Calculated properties

[r²SCAN] monoclinic HfO2 (P21/c), hafnium-site arsenic (As_Hf), total spin moment of 0 μB in the -3 charge state and 1 μB in the -4 charge state (remark: one charge is never the lowest (negative U); the same atoms are lower as another defect; it has rearranged away from the named sites; one charge would lose its carrier to a band): generalized coordinate change ΔQ, charge states -3/-4 = 11.93 amu^½ Å, largest single-atom relaxation between charge states -3 and -4 = 1.32 Å
[DD-r²SCAN] beta-Si3N4, nitrogen on the silicon site (N_Si), N↑ − N↓ equivalent to 1 μB at q = 0 and 0 μB at q = -1, higher-lying local minimum at q = 0: generalized coordinate change ΔQ, charge states 0/-1 = 0.99 amu^½ Å, largest single-atom relaxation between charge states 0 and -1 = 0.10 Å
[HSE] 4H-SiC, silicon vacancy next to silicon-site boron (V_Si–B_Si), h-site Si next to h-site Si, N↑ − N↓ equivalent to 1 μB with defect charge 0 and 0 μB with defect charge -1 (remark: the same atoms are lower as another defect; may be a broken-symmetry spin state; the spin is unsure): generalized coordinate change ΔQ, charge states 0/-1 = 1.37 amu^½ Å, largest single-atom relaxation between charge states 0 and -1 = 0.22 Å
[HSE] diamond cubic Si (Fd-3m), bismuth-vacancy complex (V_Si–Bi_Si), total spin moment of 2 μB in the +1 charge state and 1 μB in the 0 charge state (remark: the spin is unsure; may be a broken-symmetry spin state): generalized coordinate change ΔQ, charge states +1/0 = 1.73 amu^½ Å, largest single-atom relaxation between charge states +1 and 0 = 0.17 Å
[r²SCAN] α-quartz SiO2 (P3221), silicon-site chromium (Cr_Si), total spin moment of 1 μB in the +1 charge state and 2 μB in the 0 charge state: generalized coordinate change ΔQ, charge states +1/0 = 1.40 amu^½ Å, largest single-atom relaxation between charge states +1 and 0 = 0.09 Å
[DD-r²SCAN] hexagonal GaN, gallium-site chromium (Cr_Ga), total spin moment of 2 μB in the +1 charge state and 3 μB in the 0 charge state: generalized coordinate change ΔQ, charge states +1/0 = 1.30 amu^½ Å, largest single-atom relaxation between charge states +1 and 0 = 0.17 Å